{"compound": "Ti3Hf2N5", "space_group": "Immm, orthorhombic", "system": "+3% biaxial strain in the (010) plane", "method": "PBEsol", "largest Hf–ligand distance in the first coordination shell [Å]": 2.298, "strain perpendicular to the (010) plane [%]": -1.008}
{"compound": "TiZrHf2O8", "space_group": "P2/m, monoclinic", "system": "+1.5% uniaxial strain along [001]", "method": "PBEsol", "largest Hf–ligand distance in the first coordination shell [Å]": 2.087, "average strain perpendicular to the loading direction [%]": -0.575}
{"compound": "HfO2", "space_group": "Pca21", "system": "-1% uniaxial strain along [100]", "method": "PBEsol", "largest Hf–ligand distance in the first coordination shell [Å]": 2.212, "average strain perpendicular to the loading direction [%]": 0.269}
{"compound": "HfZrO4", "space_group": "Pc", "system": "+0.5% uniaxial strain along [001]", "method": "PBE", "largest Hf–ligand distance in the first coordination shell [Å]": 2.285, "average strain perpendicular to the loading direction [%]": -0.105}
{"compound": "WHfO4", "space_group": "P2_1/c, monoclinic", "system": "-0.5% uniaxial strain along [010]", "method": "LDA", "largest Hf–ligand distance in the first coordination shell [Å]": 2.124, "average strain perpendicular to the loading direction [%]": 0.201}
{"compound": "Ti5Hf2N7", "space_group": "Immm, orthorhombic", "system": "-1.2% biaxial strain in the (001) plane", "method": "PBEsol", "largest Hf–ligand distance in the first coordination shell [Å]": 2.241, "strain perpendicular to the (001) plane [%]": 0.819}
{"compound": "Hf2BaO5", "space_group": "C2/m, monoclinic", "system": "+2.25% uniaxial strain along [010]", "method": "PBEsol", "remark": "doubtful", "largest Hf–ligand distance in the first coordination shell [Å]": 2.321}
{"compound": "Sn2HfSiO8", "space_group": "Pmmm, orthorhombic", "system": "-1% biaxial strain in the (001) plane", "method": "r2SCAN", "largest Hf–ligand distance in the first coordination shell [Å]": 2.024, "strain perpendicular to the (001) plane [%]": 0.338}
{"compound": "HfTaTi2Si4", "space_group": "Pmmm, orthorhombic", "system": "-1% biaxial strain in the (001) plane", "method": "PBEsol", "largest Hf–ligand distance in the first coordination shell [Å]": 2.927, "strain perpendicular to the (001) plane [%]": 1.020}